[optB88-vdW//rev-vdW-DF2] HCl* → Cl* + H* on Cl-precovered Ir(111) (6.8 Cl atoms/nm²), cell cross-section 1.03 nm^2 (remark: the same calculation in rev-vdW-DF2 missed its lab check on clean surfaces' barriers; any barrier to entering the layer is left out): Ea,app (from the gas-phase reactant) = -0.25 eV
[RPBE//rev-vdW-DF2] decomposition SiCl2F2* → SiCl2F* + F* over MnP-structured RhSi (011), Si termination, axes b < a < c (remark: further bonds break past the saddle): Ea,app (from the gas-phase reactant) = 1.23 eV
[optB88-vdW//rev-vdW-DF2] the reaction MoF6* → MoF5* + F* on Mo(321) precovered with 10.8 H per nm², 1.11 nm² cell (remark: the same calculation in rev-vdW-DF2 missed its lab check on clean surfaces' barriers; further bonds break past the saddle): Ea,app (from the gas-phase reactant) = -2.51 eV
[RPBE//rev-vdW-DF2] amidinate ligand loss from adsorbed Al(iPr-amd)(CH3)2 to give Al(CH3)2* and iPr-amd* on the mixed Al–Ni termination of NiAl(110), iPr-amd: N,N'-diisopropylacetamidinate: Ea,app (from the gas-phase reactant) = 1.47 eV
[optB88-vdW//rev-vdW-DF2] reaction Ru(cod)(CO)3* → Ru(cyclo[CCH2CH2CHCHCH2CH2CH])(CO)3* + H* on Ru(0001), cod: 1,5-cyclooctadiene (remark: the same calculation in rev-vdW-DF2 missed its lab check): Ea,app (from the gas-phase reactant) = -3.43 eV
[RPBE//rev-vdW-DF2] *SiH3CH2CHCH2 → *SiH2CH2CHCH2 + *H on CoSi2(111) (Si-terminated): Ea,app (from the gas-phase reactant) = 1.01 eV
[r²SCAN+rVV10//rev-vdW-DF2] Si3H8(ads) → SiH3SiH2SiH2(ads) + H(ads) on NiSi(010) (Ni/Si termination, b < a < c) (remark: the same calculation in rev-vdW-DF2 missed its lab check; the barrier may be too low, as DFT didn't follow the whole path): Ea,app (from the gas-phase reactant) = -1.54 eV
[rev-vdW-DF2] elementary step RhCl(PF3)2* → Rh(PF3)2* + Cl* on H-covered Rh(111) with 5.1 preadsorbed H atoms per nm², cell cross-section 1.57 nm^2 (remark: this method missed its lab check on clean surfaces' barriers): Ea,app (from the gas-phase reactant) = -3.14 eV, transition-state energy relative to that on the clean surface, both referenced to the gas phase = 0.11 eV
[optB88-vdW//rev-vdW-DF2] SiI3CH3* → SiI2CH3* + I* on Si-terminated TiSi(210) (b < c < a) (remark: the same calculation in rev-vdW-DF2 missed its lab check; the saddle is mainly another motion than the bond's breaking; the top lies below the separated reactants or products): Ea,app (from the gas-phase reactant) = -2.02 eV
[rev-vdW-DF2] *CH3CCH → *CH3CC + *H on RuAl(100) (Al-terminated) (remark: this method missed its lab check): Ea,app (from the gas-phase reactant) = -0.74 eV
[optB88-vdW//rev-vdW-DF2] surface reaction Al(C2H5)3(ads) → Al(C2H5)2(ads) + C2H5(ads) on Al/Sc-terminated Al3Sc(111) with preadsorbed Sc at a coverage of 10.3 nm⁻², cell cross-section 1.16 nm^2 (remark: the same calculation in rev-vdW-DF2 missed its lab check on clean surfaces' barriers; the saddle has no imaginary mode on a rigid slab; the surface itself rearranges; the program warned about an electronic state): Ea,app (from the gas-phase reactant) = -2.31 eV, transition-state energy relative to that on the clean surface, both referenced to the gas phase = -1.03 eV
[RPBE//rev-vdW-DF2] H transfer to the surface, BH2OC(CF3)(CHC(CF3)(O))* → BHOC(CF3)(CHC(CF3)(O))* + H*, on Cu(111): Ea,app (from the gas-phase reactant) = 2.20 eV
[r²SCAN+rVV10//rev-vdW-DF2] Cl transfer from Al(CH3CH(CH2)CH3)2Cl* to the Al/Rh-terminated RhAl(110) surface to give Al(CH3CH(CH2)CH3)2* and Cl* (remark: the same calculation in rev-vdW-DF2 missed its lab check): Ea,app (from the gas-phase reactant) = -2.15 eV
[RPBE//rev-vdW-DF2] reaction Cu(acac)2* → Cu(acac)* + acac* on Al-terminated θ-CuAl2(001) precovered with 5.5 C2H5 per nm², 1.83 nm² cell, acac: acetylacetonate (remark: the surface itself rearranges; the layer rearranges into a higher form than its reference, and a lower one may exist; getting through the layer probably has a higher barrier): Ea,app (from the gas-phase reactant) = 3.32 eV
[optB88-vdW//rev-vdW-DF2] the reaction MoOBr4* → MoOBr3* + Br* on Si-terminated tetragonal MoSi2(112) (remark: the same calculation in rev-vdW-DF2 missed its lab check; further bonds break past the saddle): Ea,app (from the gas-phase reactant) = -3.34 eV
[optB88-vdW//rev-vdW-DF2] reaction SiH3OC(CH3)(CHC(CH3)(O))* → acac* + SiH3* on Sc/Si-terminated ScSi(010) (axes c < a < b), acac: acetylacetonate (remark: the same calculation in rev-vdW-DF2 missed its lab check; the program warned about an electronic state; it probably has a faster way to split): Ea,app (from the gas-phase reactant) = -3.41 eV
[optB88-vdW//rev-vdW-DF2] the reaction SiBr2* → SiBr* + Br* on Si-terminated C54-TiSi2(111) precovered with 17.6 Si per nm², 1.36 nm² cell (remark: the same calculation in rev-vdW-DF2 missed its lab check on clean surfaces' barriers; the layer has a lower arrangement that the search missed; the barrier may be far too high, as the path may not begin at the reactant's lowest pose; the surface itself rearranges; the layer rearranges into a lower form than its reference; the search may have missed a lower arrangement of the layer): Ea,app (from the gas-phase reactant) = -2.48 eV
[RPBE//rev-vdW-DF2] Co(CO)3(NO)* dissociation into Co(CO)3* and NO* on Co(0001) (remark: it probably has a faster way to split): Ea,app (from the gas-phase reactant) = -0.50 eV
[RPBE//rev-vdW-DF2] *SiBr3Cl → *SiBr2Cl + *Br on TaSi2(10-12) (Si-terminated): Ea,app (from the gas-phase reactant) = 0.85 eV
[RPBE//rev-vdW-DF2] SiI3N(C(CH3)(NCH3))(CH3)_ads → SiI2N(C(CH3)(NCH3))(CH3)_ads + I_ads on IrSi(011) (Si termination, b < a < c): Ea,app (from the gas-phase reactant) = 0.46 eV
[RPBE//rev-vdW-DF2] *CH3CH(CH3)CH3 → *CH3CH(CH2)CH3 + *H on Al3Ti(110) (Al-terminated): Ea,app (from the gas-phase reactant) = 2.04 eV
[optB88-vdW//rev-vdW-DF2] bond cleavage in adsorbed SiI3N(C(CH3)(NCH(CH3)2))(CH(CH3)2) yielding the adsorbates SiI2N(C(CH3)(NCH(CH3)2))(CH(CH3)2) and I on CoSi(100) with mixed Co/Si termination (remark: the same calculation in rev-vdW-DF2 missed its lab check; only an estimate, as no saddle converged): Ea,app (from the gas-phase reactant) = -2.52 eV
[rev-vdW-DF2] reaction AlH2(Cp)* → AlH2* + (Cp)* on Al-terminated γ-TiAl(110) (remark: this method missed its lab check): Ea,app (from the gas-phase reactant) = -1.49 eV
[RPBE//rev-vdW-DF2] the reaction C2H6* → C2H5* + H* on Si-terminated tetragonal WSi2(112): Ea,app (from the gas-phase reactant) = 1.60 eV